First-principles data

Formula, Space group, System, Functional, Dissolution energy of beryllium [eV], Solution energy of Be referenced to its chemical potential at saturation [eV], Be-induced volume change per dopant atom [Å3]
orthorhombic nickel monosilicide, Pmmn, beryllium dissolved at low concentration, DFT (r2SCAN), -0.42, 0.20, -4.4